{"formula": "SiO₂ on strained Si₀.₇₅Ge₀.₂₅(110), lattice-matched in-plane to Si", "case": "Si dangling bond (backed by three Si, a centre of the Pb family) near the interface, 0.7 Å into the Si0.75Ge0.25 from interface 2, total charge 0, reaction: Si-H → H in one of that atom's back bonds", "xc": "r2SCAN + transition-state theory with a kT/h prefactor", "remark": "one path at one site in one model; the same calculation in HSE06 missed its lab check", "base-10 logarithm of the zero-point-corrected forward rate in s⁻¹ at 125 °C": -11.2, "base-10 logarithm of the zero-point-corrected forward rate in s⁻¹ at 400 °C": -1.1}